Relaxed structures from a DFT study of an N dangling bond (backed by three Ga) near the interface of SiO2 on the polar faces of Al0.25Ga0.75N

They can include metastable forms and reference structures, such as a clean host or a free molecule. Learned potentials proposed many of the starting structures, and made any amorphous part.

A reaction's end (Al20Ga59H8N75O73Si33), relaxed in r2SCAN:
268
Lattice="11.4786 0 0 -0.4415 11.4701 0 0.8757 -0.6175 24.9292" pbc="T T T"
N 2.289 8.833 0.429
N 4.598 11.046 0.542
N 8.535 7.177 0.604
N 6.307 4.939 0.745
N 0.182 6.442 0.745
N 5.436 7.917 0.678
N 7.226 1.903 0.849
N 9.469 4.153 0.814
N 3.301 5.718 0.787
N 7.749 10.31 0.812
N 1.812 0.386 0.859
N 10.322 1.129 0.931
N 4.129 2.682 0.892
N 1.044 3.378 0.875
N 10.738 9.553 0.86
Ga 4.094 9.285 1.2
Ga 6.771 0.078 1.315
Ga 3.708 0.84 1.252
Ga 8.082 5.421 1.345
Ga 1.934 7.032 1.299
Ga 10.306 7.704 1.286
Ga 7.244 8.499 1.305
Al 1.033 10.043 1.301
Ga 5.905 3.193 1.425
Ga 2.799 3.952 1.445
Ga 11.214 4.704 1.425
Al 5.041 6.174 1.404
Al 9.45 10.843 1.418
Al 0.552 1.647 1.46
Ga 8.999 2.392 1.462
N 3.717 0.851 3.244
N 4.109 9.219 3.21
N 1.102 9.975 3.211
N 6.768 0.09 3.276
N 0.613 1.64 3.325
N 8.049 5.444 3.31
N 5.02 6.216 3.297
N 1.982 7.014 3.284
N 10.29 7.718 3.258
N 7.163 8.483 3.268
N 9.436 10.789 3.301
N 8.971 2.403 3.39
N 5.909 3.21 3.365
N 2.815 3.987 3.374
N 11.193 4.692 3.351
Ga 1.948 0.328 3.869
Ga 10.318 1.11 3.944
Ga 4.135 2.643 3.928
Al 6.324 4.965 3.936
Al 3.272 5.743 3.918
Ga 0.179 6.489 3.919
Ga 8.52 7.23 3.921
Al 5.432 7.989 3.873
Al 2.389 8.76 3.894
Ga 10.778 9.505 3.876
Ga 7.652 10.275 3.912
Ga 4.567 11.022 3.895
Ga 7.193 1.875 3.959
Ga 1.044 3.42 3.973
Ga 9.406 4.206 3.965
N 1.943 0.341 5.819
N 6.328 4.966 5.83
N 3.239 5.753 5.822
N 5.418 8.027 5.786
N 2.411 8.74 5.82
N 10.778 9.517 5.824
N 10.323 1.108 5.877
N 7.189 1.839 5.9
N 4.124 2.644 5.875
N 1.004 3.438 5.9
N 9.451 4.212 5.905
N 0.195 6.453 5.885
N 8.529 7.249 5.873
N 7.623 10.313 5.874
N 4.601 11.009 5.87
Al 1.938 6.983 6.437
Al 6.765 0.088 6.481
Ga 3.704 0.84 6.475
Ga 0.622 1.617 6.483
Ga 8.981 2.393 6.464
Ga 5.9 3.182 6.497
Ga 2.793 3.953 6.461
Al 11.194 4.694 6.475
Ga 8.084 5.462 6.531
Ga 5.017 6.246 6.51
Ga 10.31 7.747 6.477
Ga 7.179 8.51 6.504
Al 4.148 9.258 6.453
Ga 1.062 10.034 6.459
Ga 9.431 10.779 6.458
N 1.94 6.96 8.338
N 6.765 0.108 8.38
N 3.678 0.886 8.434
N 0.657 1.575 8.427
N 8.982 2.382 8.385
N 2.821 3.917 8.399
N 11.193 4.667 8.358
N 10.287 7.772 8.423
N 4.187 9.234 8.369
N 1.075 10.095 8.426
N 9.445 10.767 8.395
N 5.871 3.226 8.451
N 8.042 5.443 8.484
N 5.069 6.246 8.507
N 7.141 8.482 8.471
Al 4.124 2.674 8.949
Ga 2.389 8.761 8.92
Ga 10.316 1.102 8.983
Ga 7.214 1.908 9.03
Ga 1.042 3.39 9.047
Ga 9.424 4.164 9.03
Ga 3.285 5.682 9.041
Ga 0.127 6.464 8.955
Ga 7.664 10.283 9.006
Ga 4.567 11.044 9.029
Al 1.965 0.368 9.054
Al 6.327 4.95 9.143
Ga 8.523 7.241 9.113
Ga 10.787 9.538 9.085
Al 5.429 8.009 9.155
N 4.093 2.726 10.787
N 10.31 1.12 10.888
N 9.441 4.103 10.943
N 0.163 6.489 10.88
N 2.37 8.686 10.853
N 7.702 10.291 10.924
N 1.999 0.388 11.005
N 7.262 1.916 10.981
N 1.002 3.31 10.994
N 3.213 5.72 11.03
N 4.54 11.024 11.021
N 6.323 4.931 11.107
N 8.546 7.242 11.054
N 5.351 8.079 11.149
N 10.837 9.578 11.085
Al 1.885 6.954 11.19
Ga 6.802 0.113 11.523
Ga 3.809 1 11.511
Ga 11.207 4.673 11.533
Ga 9.443 10.831 11.541
Al 0.56 1.54 11.569
Al 9.028 2.368 11.566
Ga 5.827 3.082 11.586
Ga 1.188 10.049 11.584
Ga 2.758 3.891 11.664
Ga 8.169 5.408 11.672
Ga 7.227 8.539 11.686
Al 3.951 9.335 11.654
Ga 4.984 6.216 11.809
Ga 10.339 7.74 11.753
O 5.08 1.98 13.041
O 2.662 9.749 13.097
O 11.728 0.963 13.19
H 2.811 3.78 13.183
O 6.962 -0.061 13.293
O 9.315 2.131 13.26
O 11.393 5.141 13.273
H 10.543 7.857 13.268
O 8.696 5.263 13.391
O 7.545 8.911 13.452
O 5.001 6.054 13.639
O 9.106 11.035 13.741
Si 10.308 1.083 13.966
Si 7.522 10.407 14.033
Si 10.087 5.241 14.2
Si 5.21 2.28 14.649
O 3.281 7.71 14.63
Si 3.002 9.292 14.667
O 6.377 3.431 14.777
O 4.393 10.071 14.863
Si 4.148 6.37 14.969
O 3.735 2.716 15.155
O 10.155 4.002 15.232
O 3.003 5.238 15.235
O 10.101 6.552 15.191
O 10.632 1.458 15.504
O 6.933 10.468 15.55
O 5.63 1.025 15.567
O 1.156 3.243 15.684
Si 2.69 3.758 15.815
O 1.876 9.57 15.793
Si 5.387 10.916 15.819
O 7.751 5.6 15.905
Si 11.07 2.955 16.017
Si 7.118 4.087 16.072
O 5.044 6.594 16.346
Si 8.946 6.676 16.298
O 8.618 8.273 16.512
O 10.9 9.657 16.629
O 8.134 3.02 16.738
Si 0.951 9.378 17.129
O 5.925 4.283 17.159
Si 9.451 9.404 17.338
O 4.901 10.526 17.301
O 2.974 3.804 17.384
O 10.623 3.062 17.584
O 8.589 10.759 17.613
Si 5.59 5.78 17.679
O 9.463 6.206 17.763
O 1.074 7.905 17.838
Si 9.064 2.981 18.076
O 1.418 10.492 18.229
O 6.919 6.292 18.514
Si 3.125 4.624 18.745
O 4.384 5.65 18.739
O 9.846 8.927 18.84
Si 4.904 10.993 18.843
Si 8.439 0.054 18.938
O 8.852 1.603 18.871
Si 8.434 5.797 18.949
O 4.433 0.869 18.995
O 1.82 5.549 18.981
O 8.581 4.18 19.069
O 6.86 -0.05 19.154
Si 1.375 7.086 19.234
Si 1.661 -0.389 19.737
O 4.42 9.707 19.72
O 3.394 3.423 19.788
O 2.035 1.181 19.851
Si 3.526 1.826 19.96
O 2.581 7.855 19.974
O 11.561 6.97 20.208
Si 9.915 9.856 20.177
O 11.174 10.857 20.181
O 8.919 6.484 20.328
O 8.627 10.812 20.252
Si 3.266 9.122 20.71
O 2.165 10.316 20.807
Si 10.209 7.163 21.064
O 9.977 8.748 21.327
O 4.253 1.751 21.4
O 5.043 10.882 22.028
O 3.596 8.602 22.23
Si 4.975 0.85 22.477
H 7.665 3.253 22.497
O 10.286 6.516 22.556
H 6.932 1.937 22.784
O 6.17 8.551 23.103
O 1.541 7.271 23.242
O 6.256 1.455 23.297
O 11.724 4.108 23.368
O 2.809 4.663 23.372
O 7.414 6.15 23.385
O 7.733 10.755 23.448
O 1.375 0.841 23.506
O 10.03 2.061 23.485
O 5.34 3.92 23.517
O 4.781 6.461 23.507
Si 2.652 8.367 23.541
Ga 5.978 10.291 23.478
Ga 7.173 4.175 23.647
O 8.767 8.137 23.648
O 1.892 9.815 23.641
O 10.271 10.345 23.609
O 3.933 0.597 23.695
O 9.201 4.697 23.721
Ga 1.264 5.548 23.721
Si 9.105 6.483 23.72
Si 6.189 7.186 23.838
Ga 11.092 0.626 23.886
Si 4.245 4.98 23.926
Si 2.533 -0.108 24.037
Si 10.36 3.567 23.959
Si 8.834 9.712 23.953
H 8.133 1.282 24.756
H 5.065 2.181 24.808
H 1.921 2.79 24.778
H 11.565 8.999 24.766

A reaction's end (Al20Ga59H8N75O73Si33), relaxed in r2SCAN:
268
Lattice="11.4786 0 0 -0.4415 11.4701 0 0.8757 -0.6175 24.9292" pbc="T T T"
N 2.299 8.832 0.44
N 8.506 7.192 0.508
N 4.607 11.054 0.587
N 9.418 4.163 0.698
N 0.169 6.446 0.725
N 5.414 7.933 0.699
N 6.265 4.947 0.813
N 3.299 5.712 0.767
N 10.751 9.579 0.84
N 7.761 10.351 0.814
N 1.881 0.423 0.863
N 10.364 1.139 0.93
N 7.213 1.942 0.896
N 1.041 3.395 0.868
N 4.145 2.708 0.957
Ga 10.305 7.724 1.246
Ga 4.09 9.305 1.243
Ga 6.799 0.184 1.324
Ga 3.75 0.862 1.324
Ga 8.068 5.42 1.308
Ga 1.922 7.033 1.293
Ga 7.218 8.546 1.316
Al 1.052 10.072 1.29
Ga 8.946 2.381 1.399
Ga 11.159 4.695 1.366
Al 5.017 6.192 1.436
Al 9.464 10.868 1.433
Al 0.58 1.659 1.468
Ga 5.954 3.154 1.498
Ga 2.791 3.963 1.471
N 10.282 7.733 3.221
N 4.105 9.233 3.233
N 1.105 9.992 3.202
N 6.769 0.084 3.308
N 3.729 0.866 3.29
N 0.631 1.649 3.329
N 11.179 4.702 3.305
N 8.048 5.462 3.276
N 5.006 6.238 3.316
N 1.977 7.024 3.274
N 7.162 8.495 3.261
N 9.441 10.802 3.307
N 8.998 2.421 3.374
N 5.896 3.238 3.437
N 2.807 4.006 3.392
Ga 1.954 0.339 3.886
Ga 10.324 1.133 3.938
Ga 7.212 1.888 3.932
Ga 9.403 4.212 3.948
Al 6.323 4.987 3.945
Al 3.263 5.758 3.935
Ga 0.167 6.492 3.891
Ga 8.521 7.239 3.908
Al 5.429 8.006 3.887
Al 2.383 8.772 3.897
Ga 10.781 9.517 3.868
Ga 7.655 10.291 3.921
Ga 4.581 11.033 3.925
Ga 4.132 2.666 3.964
Ga 1.03 3.439 3.966
N 1.943 0.35 5.831
N 6.332 4.991 5.839
N 3.236 5.768 5.832
N 5.42 8.042 5.795
N 2.408 8.75 5.822
N 10.781 9.524 5.817
N 10.326 1.118 5.876
N 7.195 1.85 5.895
N 4.116 2.658 5.904
N 0.997 3.453 5.895
N 9.449 4.228 5.894
N 0.191 6.463 5.864
N 8.53 7.262 5.86
N 7.629 10.32 5.883
N 4.599 11.019 5.894
Al 1.931 6.995 6.437
Al 6.77 0.103 6.481
Ga 3.703 0.85 6.489
Ga 0.62 1.63 6.483
Ga 8.981 2.405 6.455
Ga 5.908 3.194 6.489
Ga 2.785 3.968 6.469
Al 11.188 4.707 6.469
Ga 8.088 5.477 6.53
Ga 5.016 6.26 6.518
Ga 10.31 7.757 6.469
Ga 7.182 8.521 6.508
Al 4.145 9.269 6.464
Ga 1.06 10.044 6.465
Ga 9.436 10.79 6.457
N 1.935 6.972 8.337
N 6.767 0.117 8.383
N 3.678 0.894 8.445
N 0.658 1.586 8.428
N 8.983 2.393 8.38
N 5.873 3.236 8.45
N 2.817 3.929 8.405
N 11.192 4.678 8.353
N 10.285 7.782 8.416
N 4.184 9.241 8.378
N 1.074 10.105 8.431
N 9.446 10.775 8.395
N 8.044 5.455 8.483
N 5.066 6.257 8.513
N 7.14 8.491 8.474
Al 4.125 2.685 8.947
Ga 2.386 8.77 8.928
Ga 10.315 1.113 8.979
Ga 7.214 1.918 9.027
Ga 1.039 3.4 9.046
Ga 9.423 4.172 9.025
Ga 3.28 5.694 9.043
Ga 0.124 6.474 8.953
Ga 7.664 10.293 9.007
Ga 4.568 11.053 9.034
Al 1.964 0.378 9.059
Al 6.327 4.959 9.139
Ga 8.523 7.251 9.112
Ga 10.786 9.547 9.084
Al 5.428 8.018 9.16
N 4.092 2.736 10.785
N 10.308 1.127 10.885
N 9.441 4.108 10.938
N 0.16 6.498 10.877
N 2.368 8.695 10.864
N 7.7 10.297 10.926
N 1.999 0.397 11.01
N 7.261 1.921 10.982
N 1.001 3.316 10.992
N 3.209 5.73 11.032
N 4.539 11.03 11.025
N 6.323 4.938 11.103
N 8.545 7.251 11.054
N 10.836 9.585 11.085
Al 1.881 6.962 11.198
N 5.349 8.086 11.154
Ga 6.799 0.119 11.527
Ga 3.812 1.01 11.52
Ga 11.207 4.68 11.523
Ga 9.441 10.838 11.534
Al 0.558 1.547 11.569
Al 9.027 2.374 11.563
Ga 5.826 3.087 11.578
Ga 1.185 10.06 11.587
Ga 2.756 3.898 11.662
Ga 8.169 5.414 11.663
Ga 7.226 8.545 11.688
Al 3.951 9.344 11.661
Ga 4.983 6.221 11.804
Ga 10.338 7.748 11.753
O 5.064 1.954 13.029
O 2.665 9.761 13.114
O 11.72 0.962 13.188
H 2.809 3.784 13.18
O 6.954 -0.063 13.299
O 9.307 2.127 13.257
O 11.406 5.145 13.264
H 10.544 7.863 13.267
O 8.704 5.266 13.379
O 7.536 8.91 13.459
O 4.999 6.037 13.632
O 9.098 11.032 13.746
Si 10.299 1.079 13.963
Si 7.514 10.406 14.039
Si 10.097 5.238 14.184
Si 5.202 2.255 14.637
O 3.266 7.691 14.602
O 6.373 3.406 14.745
Si 3.002 9.276 14.676
O 4.4 10.033 14.896
Si 4.14 6.359 14.956
O 3.733 2.703 15.146
O 10.158 3.993 15.207
O 3.003 5.226 15.241
O 10.11 6.542 15.183
O 10.626 1.451 15.502
O 5.612 1.006 15.569
O 6.93 10.466 15.56
O 1.155 3.23 15.662
Si 2.688 3.741 15.807
O 1.895 9.537 15.826
Si 5.383 10.902 15.841
O 7.744 5.59 15.876
Si 11.071 2.95 15.998
Si 7.112 4.075 16.035
O 5.035 6.596 16.33
Si 8.947 6.654 16.28
O 8.631 8.248 16.512
O 10.92 9.638 16.642
O 8.131 3.012 16.7
O 5.911 4.27 17.116
Si 0.966 9.369 17.16
Si 9.47 9.37 17.341
O 4.902 10.525 17.331
O 2.955 3.772 17.381
O 10.624 3.075 17.564
Si 5.577 5.763 17.649
O 8.595 10.711 17.61
O 9.456 6.163 17.741
O 1.064 7.905 17.898
Si 9.062 2.962 18.036
O 1.436 10.5 18.247
O 6.905 6.268 18.486
Si 3.117 4.6 18.735
O 4.373 5.628 18.712
O 8.875 1.563 18.791
O 9.872 8.896 18.844
Si 8.461 0.022 18.927
Si 8.415 5.76 18.916
Si 4.926 10.981 18.878
O 8.554 4.143 19.042
O 1.812 5.522 18.983
O 4.464 0.856 19.055
O 6.886 -0.075 19.169
Si 1.365 7.05 19.271
Si 1.686 -0.401 19.767
O 3.394 3.414 19.791
O 4.45 9.702 19.776
O 2.088 1.158 19.943
Si 3.572 1.829 20.016
O 2.588 7.806 20.008
Si 9.942 9.827 20.181
O 8.659 10.791 20.245
O 11.197 10.834 20.198
O 8.891 6.461 20.29
O 11.558 6.887 20.265
Si 3.273 9.085 20.718
O 2.17 10.266 20.822
H 8.199 2.356 21.077
Si 10.168 7.112 21.054
O 10.001 8.703 21.319
O 4.367 1.848 21.428
H 8.713 2.047 21.512
O 5.709 -0.39 22.104
O 3.641 8.61 22.239
Si 5.185 1.047 22.52
O 10.104 6.464 22.57
O 6.128 8.556 23.128
H 7.315 1.25 23.202
O 6.53 1.836 23.176
O 1.553 7.303 23.248
O 10.24 1.939 23.343
O 11.508 4.289 23.29
O 5.344 3.966 23.404
O 8.838 4.132 23.375
O 2.773 4.649 23.378
O 7.414 6.185 23.443
O 1.534 0.871 23.491
O 4.751 6.469 23.507
O 7.692 10.863 23.469
O 8.689 8.314 23.573
Si 2.689 8.38 23.554
Ga 5.962 10.269 23.571
O 10.291 10.365 23.574
O 4.109 0.712 23.719
Ga 1.223 5.562 23.709
Si 8.984 6.742 23.705
O 2.03 9.877 23.652
Si 10.249 3.464 23.822
Ga 7.101 3.987 23.827
Ga 11.265 0.593 23.895
Si 4.22 4.985 23.912
Si 6.152 7.189 23.866
Si 2.707 -0.042 24.042
Si 8.826 9.865 23.972
H 11.567 9.045 24.748
H 1.952 2.778 24.772
H 5.059 2.168 24.875

A reaction's end (Al20Ga59H8N75O73Si33), relaxed in r2SCAN:
268
Lattice="11.4786 0 0 -0.4415 11.4701 0 0.8757 -0.6175 24.9292" pbc="T T T"
N 2.299 8.82 0.45
N 8.496 7.156 0.493
N 4.627 11.041 0.589
N 9.405 4.135 0.689
N 6.243 4.874 0.749
N 3.291 5.702 0.739
N 0.159 6.428 0.713
N 5.424 7.91 0.69
N 10.757 9.545 0.849
N 7.788 10.303 0.844
N 1.881 0.395 0.87
N 10.377 1.112 0.933
N 7.228 1.883 0.871
N 1.036 3.375 0.855
N 4.135 2.679 0.958
Ga 10.292 7.695 1.24
Ga 4.096 9.279 1.22
Ga 3.748 0.829 1.311
Ga 11.155 4.68 1.345
Ga 8.032 5.386 1.258
Ga 1.918 7.016 1.278
Ga 7.222 8.494 1.31
Al 1.054 10.047 1.288
Ga 6.796 0.063 1.353
Ga 9.016 2.371 1.411
Ga 2.787 3.955 1.437
Al 5.022 6.153 1.383
Al 9.488 10.835 1.441
Al 0.596 1.637 1.463
Ga 5.913 3.151 1.503
N 8.04 5.433 3.248
N 10.279 7.706 3.219
N 4.112 9.209 3.225
N 1.107 9.968 3.205
N 6.781 0.071 3.304
N 3.732 0.838 3.287
N 0.632 1.629 3.326
N 11.175 4.674 3.291
N 5.012 6.202 3.284
N 1.976 6.999 3.265
N 7.165 8.468 3.26
N 9.45 10.779 3.314
N 8.98 2.388 3.354
N 5.915 3.189 3.416
N 2.813 3.981 3.369
Ga 1.956 0.313 3.882
Ga 10.33 1.107 3.935
Ga 4.128 2.637 3.95
Ga 9.397 4.194 3.93
Al 6.325 4.96 3.926
Al 3.268 5.733 3.914
Ga 0.168 6.466 3.881
Ga 8.52 7.206 3.898
Al 5.43 7.972 3.87
Al 2.388 8.746 3.888
Ga 10.788 9.486 3.868
Ga 7.667 10.257 3.921
Ga 4.579 11.005 3.921
Ga 7.215 1.857 3.971
Ga 1.036 3.42 3.953
N 1.947 0.326 5.828
N 6.334 4.959 5.822
N 3.241 5.743 5.817
N 5.423 8.012 5.784
N 2.413 8.725 5.815
N 10.784 9.498 5.817
N 10.328 1.098 5.87
N 7.2 1.823 5.908
N 4.123 2.635 5.89
N 1.003 3.43 5.885
N 9.45 4.2 5.878
N 0.194 6.437 5.856
N 8.532 7.232 5.853
N 7.631 10.294 5.879
N 4.607 10.993 5.889
Al 1.936 6.969 6.427
Al 6.774 0.072 6.488
Ga 3.709 0.826 6.483
Ga 0.625 1.608 6.477
Ga 8.989 2.383 6.461
Ga 5.907 3.172 6.494
Ga 2.79 3.945 6.461
Al 11.191 4.683 6.459
Ga 8.089 5.449 6.522
Ga 5.019 6.233 6.508
Ga 10.312 7.729 6.464
Ga 7.184 8.492 6.502
Al 4.15 9.241 6.457
Ga 1.066 10.017 6.46
Ga 9.44 10.766 6.453
N 11.195 4.654 8.344
N 1.941 6.947 8.329
N 6.772 0.092 8.386
N 3.684 0.871 8.44
N 0.662 1.563 8.422
N 8.989 2.37 8.381
N 5.877 3.213 8.449
N 2.823 3.905 8.398
N 10.289 7.757 8.412
N 4.19 9.217 8.373
N 1.079 10.08 8.428
N 9.451 10.753 8.391
N 8.047 5.43 8.476
N 5.072 6.232 8.506
N 7.145 8.466 8.469
Al 4.129 2.662 8.948
Ga 0.13 6.45 8.948
Ga 2.392 8.745 8.925
Ga 10.321 1.088 8.979
Ga 7.22 1.894 9.03
Ga 1.044 3.377 9.042
Ga 9.429 4.151 9.025
Ga 3.285 5.67 9.039
Ga 7.67 10.267 9.008
Ga 4.573 11.028 9.034
Al 1.969 0.354 9.052
Al 6.333 4.936 9.14
Ga 8.527 7.226 9.111
Ga 10.79 9.523 9.08
Al 5.434 7.994 9.158
N 4.1 2.712 10.787
N 10.314 1.104 10.884
N 9.448 4.088 10.937
N 0.167 6.475 10.872
N 2.374 8.672 10.864
N 7.707 10.275 10.927
N 2.005 0.374 11.003
N 7.27 1.9 10.981
N 1.008 3.293 10.988
N 3.216 5.706 11.028
N 4.547 11.008 11.024
N 6.331 4.917 11.103
N 8.55 7.228 11.053
N 10.841 9.564 11.081
Al 1.888 6.938 11.198
N 5.356 8.064 11.152
Ga 6.808 0.098 11.53
Ga 3.817 0.985 11.51
Ga 11.213 4.657 11.525
Ga 9.447 10.816 11.541
Al 0.565 1.524 11.565
Al 9.035 2.353 11.564
Ga 5.835 3.067 11.587
Ga 1.191 10.037 11.579
Ga 2.762 3.876 11.663
Ga 8.177 5.392 11.67
Ga 10.344 7.726 11.749
Ga 7.232 8.524 11.694
Al 3.957 9.321 11.668
Ga 4.99 6.199 11.806
O 5.096 1.963 13.04
O 2.696 9.736 13.117
O 11.731 0.934 13.182
H 2.812 3.764 13.182
O 6.961 -0.082 13.301
O 9.326 2.114 13.257
O 11.416 5.125 13.263
H 10.554 7.842 13.262
O 8.72 5.243 13.384
O 7.541 8.895 13.464
O 5.009 6.016 13.633
O 9.105 11.017 13.746
Si 10.314 1.062 13.964
Si 7.52 10.39 14.049
Si 10.112 5.222 14.192
Si 5.237 2.26 14.649
O 3.302 7.685 14.621
Si 3.028 9.267 14.689
O 6.416 3.401 14.768
O 4.415 10.038 14.922
Si 4.165 6.344 14.966
O 3.765 2.707 15.154
O 10.185 3.985 15.225
O 10.128 6.538 15.176
O 3.019 5.22 15.253
O 10.65 1.438 15.498
O 5.644 1.008 15.575
O 6.944 10.458 15.573
O 1.184 3.215 15.676
Si 2.715 3.734 15.826
O 1.91 9.53 15.828
O 7.785 5.575 15.897
Si 5.4 10.906 15.867
Si 11.098 2.933 16.008
Si 7.153 4.059 16.065
O 5.071 6.573 16.333
Si 8.977 6.66 16.287
O 8.661 8.258 16.515
O 8.165 2.991 16.738
O 10.944 9.648 16.656
O 5.951 4.256 17.142
Si 0.99 9.379 17.172
O 2.991 3.765 17.398
Si 9.493 9.382 17.356
O 4.911 10.555 17.36
O 10.66 3.038 17.576
O 8.634 10.734 17.636
Si 5.613 5.753 17.662
O 9.498 6.182 17.747
O 1.089 7.918 17.917
Si 9.104 2.95 18.072
O 1.465 10.519 18.245
O 6.944 6.266 18.487
O 4.408 5.626 18.723
Si 3.151 4.597 18.751
Si 5.394 -0.468 18.914
O 8.906 1.579 18.884
Si 8.457 5.773 18.921
O 9.892 8.895 18.855
Si 8.495 0.028 18.968
O 1.847 5.528 18.978
O 4.505 0.88 19.119
O 8.627 4.16 19.054
O 6.921 -0.075 19.178
Si 1.398 7.052 19.282
Si 1.708 -0.383 19.767
O 3.421 3.425 19.82
O 4.472 9.715 19.798
O 2.114 1.171 19.962
O 2.619 7.806 20.022
Si 3.6 1.843 20.081
Si 9.974 9.825 20.192
O 11.212 10.854 20.184
O 8.92 6.485 20.291
O 11.593 6.869 20.276
O 8.679 10.77 20.277
H 6.914 3.716 20.721
Si 3.288 9.098 20.727
O 2.171 10.265 20.823
H 6.246 3.908 20.989
Si 10.204 7.109 21.063
O 10.068 8.702 21.331
O 4.344 1.871 21.511
O 5.792 -0.283 22.085
O 3.655 8.644 22.251
Si 5.258 1.135 22.598
O 10.116 6.438 22.57
O 1.556 7.299 23.243
O 6.157 8.612 23.161
O 5.331 4.13 23.28
O 11.486 4.257 23.288
O 6.464 1.904 23.371
O 10.206 1.894 23.384
O 8.787 4.082 23.384
O 2.75 4.688 23.356
O 7.407 6.229 23.399
O 1.557 0.864 23.499
O 4.693 6.575 23.54
Ga 6.026 10.351 23.527
O 8.743 8.307 23.569
Si 2.701 8.365 23.554
O 10.348 10.329 23.618
O 7.77 10.885 23.566
O 4.141 0.631 23.742
Ga 7.025 3.69 23.722
Ga 1.188 5.56 23.687
Si 8.964 6.721 23.68
O 2.006 9.848 23.672
Si 10.215 3.439 23.801
Si 6.158 7.212 23.842
Ga 11.291 0.572 23.882
Si 4.2 5.053 23.869
Si 2.724 -0.072 24.038
Si 8.875 9.836 24
H 8.066 1.238 24.774
H 1.942 2.749 24.758
H 11.578 9.02 24.757
H 5.098 2.11 24.873
